Computed values

Zn<sub>2</sub>Pt<sub>8</sub>Nb (#12); r2SCAN; Zn quadrupolar coupling constant C<sub>Q</sub> (absolute value): 6.45 MHz; highest nuclear quadrupole resonance frequency of zinc: 1.89 MHz
Cu<sub>2</sub>Mg<sub>4</sub>Ca (#136); r2SCAN; Cu quadrupolar coupling constant C<sub>Q</sub> (absolute value): 7.39 MHz; highest nuclear quadrupole resonance frequency of copper: 3.73 MHz
C<sub>12</sub>H<sub>10</sub>N<sub>2</sub>PtS<sub>2</sub> (#15); r2SCAN+rVV10; S quadrupolar coupling constant C<sub>Q</sub> (absolute value): 25.5 MHz; highest nuclear quadrupole resonance frequency of sulfur: 13.4 MHz
WZn<sub>2</sub>SrN<sub>4</sub> (#121); r2SCAN; Zn quadrupolar coupling constant C<sub>Q</sub> (absolute value): 25.3 MHz; highest nuclear quadrupole resonance frequency of zinc: 7.59 MHz; EFG V<sub>zz</sub> (W): -19.0 ×10²¹ V/m²; quadrupole asymmetry parameter for tungsten: 0.00; EFG V<sub>zz</sub> (N): 3.41 ×10²¹ V/m²; quadrupole asymmetry parameter for nitrogen: 0.72
InSc<sub>2</sub>K<sub>3</sub>O<sub>6</sub> (#12); r2SCAN; In quadrupolar coupling constant C<sub>Q</sub> (absolute value): 115 MHz; highest nuclear quadrupole resonance frequency of indium: 19.2 MHz
MnGeTeO<sub>6</sub> (#163); r2SCAN+U; Ge quadrupolar coupling constant C<sub>Q</sub> (absolute value): 9.90 MHz; highest nuclear quadrupole resonance frequency of germanium: 1.65 MHz; EFG V<sub>zz</sub> (Te): 4.38 ×10²¹ V/m²; quadrupole asymmetry parameter for tellurium: 0.00; EFG V<sub>zz</sub> (O): -11.2 ×10²¹ V/m²; quadrupole asymmetry parameter for oxygen: 0.75
MnCuK<sub>2</sub>Br<sub>6</sub> (#87); r2SCAN+U+rVV10; Cu quadrupolar coupling constant C<sub>Q</sub> (absolute value): 48.1 MHz; highest nuclear quadrupole resonance frequency of copper: 24.0 MHz; EFG V<sub>zz</sub> (Mn): -3.35 ×10²¹ V/m²; quadrupole asymmetry parameter for manganese: 0.00; Mn quadrupolar coupling constant C<sub>Q</sub> (absolute value): 26.8 MHz; highest nuclear quadrupole resonance frequency of manganese: 8.03 MHz
CaLa2Ag9 (R-3m); r2SCAN; La quadrupolar coupling constant C<sub>Q</sub> (absolute value): 23.9 MHz; highest nuclear quadrupole resonance frequency of lanthanum: 5.12 MHz
LaBaI<sub>4</sub> (#15); r2SCAN+rVV10; La quadrupolar coupling constant C<sub>Q</sub> (absolute value): 42.0 MHz; highest nuclear quadrupole resonance frequency of lanthanum: 8.93 MHz
Sr2Pt7AlAs3 (I-4m2); r2SCAN; Al quadrupolar coupling constant C<sub>Q</sub> (absolute value): 1.67 MHz; highest nuclear quadrupole resonance frequency of aluminum: 0.500 MHz
NbCuIn2 (P4/mmm); r2SCAN; Cu quadrupolar coupling constant C<sub>Q</sub> (absolute value): 19.4 MHz; highest nuclear quadrupole resonance frequency of copper: 9.70 MHz; EFG V<sub>zz</sub> (In): 15.0 ×10²¹ V/m²; quadrupole asymmetry parameter for indium: 0.35; In quadrupolar coupling constant C<sub>Q</sub> (absolute value): 281 MHz; highest nuclear quadrupole resonance frequency of indium: 46.3 MHz
WRh2Cu (Pmmn); r2SCAN; Cu quadrupolar coupling constant C<sub>Q</sub> (absolute value): 10.1 MHz; highest nuclear quadrupole resonance frequency of copper: 5.08 MHz
KSrMnI5 (C2/c); r2SCAN+U+rVV10; Sr quadrupolar coupling constant C<sub>Q</sub> (absolute value): 31.7 MHz; highest nuclear quadrupole resonance frequency of strontium: 5.24 MHz; EFG V<sub>zz</sub> (Mn): -1.04 ×10²¹ V/m²; quadrupole asymmetry parameter for manganese: 0.58; Mn quadrupolar coupling constant C<sub>Q</sub> (absolute value): 8.26 MHz; highest nuclear quadrupole resonance frequency of manganese: 2.34 MHz
MgZr2Sn (I4/mmm); r2SCAN; Zr quadrupolar coupling constant C<sub>Q</sub> (absolute value): 19.7 MHz; highest nuclear quadrupole resonance frequency of zirconium: 5.91 MHz; EFG V<sub>zz</sub> (Sn): -6.53 ×10²¹ V/m²; quadrupole asymmetry parameter for tin: 0.00
C<sub>8</sub>H<sub>3</sub>F<sub>2</sub>NO (#19); r2SCAN+rVV10; N quadrupolar coupling constant C<sub>Q</sub> (absolute value): 4.17 MHz; highest nuclear quadrupole resonance frequency of nitrogen: 3.18 MHz
CoSbTe (#31); r2SCAN; Sb quadrupolar coupling constant C<sub>Q</sub> (absolute value): 393 MHz; highest nuclear quadrupole resonance frequency of antimony: 118 MHz; EFG V<sub>zz</sub> (Te): 14.4 ×10²¹ V/m²; quadrupole asymmetry parameter for tellurium: 0.92
Cs2BeTe2 (Ibam); r2SCAN+rVV10; Be quadrupolar coupling constant C<sub>Q</sub> (absolute value): 0.063 MHz; highest nuclear quadrupole resonance frequency of beryllium: 0.036 MHz; EFG V<sub>zz</sub> (Te): -16.2 ×10²¹ V/m²; quadrupole asymmetry parameter for tellurium: 0.39
Ga<sub>2</sub>CaSrN<sub>2</sub> (#99); r2SCAN; Ca quadrupolar coupling constant C<sub>Q</sub> (absolute value): 2.40 MHz; highest nuclear quadrupole resonance frequency of calcium: 0.514 MHz
CuZnSe2 (R3m); r2SCAN; Zn quadrupolar coupling constant C<sub>Q</sub> (absolute value): 1.75 MHz; highest nuclear quadrupole resonance frequency of zinc: 0.525 MHz
Ir<sub>3</sub>SrGe<sub>2</sub> (#191); r2SCAN; Ge quadrupolar coupling constant C<sub>Q</sub> (absolute value): 34.9 MHz; highest nuclear quadrupole resonance frequency of germanium: 5.82 MHz
InBi<sub>3</sub>Ag<sub>3</sub>Se<sub>8</sub> (#166); r2SCAN+rVV10; In quadrupolar coupling constant C<sub>Q</sub> (absolute value): 13.4 MHz; highest nuclear quadrupole resonance frequency of indium: 2.24 MHz
Bi<sub>2</sub>MgSrBa (#36); r2SCAN+rVV10; Sr quadrupolar coupling constant C<sub>Q</sub> (absolute value): 19.8 MHz; highest nuclear quadrupole resonance frequency of strontium: 3.29 MHz; EFG V<sub>zz</sub> (Mg): 0.75 ×10²¹ V/m²; quadrupole asymmetry parameter for magnesium: 0.97; Mg quadrupolar coupling constant C<sub>Q</sub> (absolute value): 3.61 MHz; highest nuclear quadrupole resonance frequency of magnesium: 0.959 MHz
CuNi<sub>5</sub>Ge<sub>2</sub> (#55); r2SCAN; Ge quadrupolar coupling constant C<sub>Q</sub> (absolute value): 6.13 MHz; highest nuclear quadrupole resonance frequency of germanium: 1.00 MHz
BiGeF<sub>7</sub> (#4); r2SCAN; Ge quadrupolar coupling constant C<sub>Q</sub> (absolute value): 3.67 MHz; highest nuclear quadrupole resonance frequency of germanium: 0.597 MHz